Computed values

CH(O)CHCHCHCHCH ring adsorbed on Ir(100) / rev-vdW-DF2 / shortest O-Ir distance (adsorbate O, surface Ir): 2.15 Å / shortest C-Ir distance (adsorbate C, surface Ir): 2.07 Å / O-C bond length of the adsorbed species: 1.49 Å / maximum C-C bond length within the adsorbate: 1.53 Å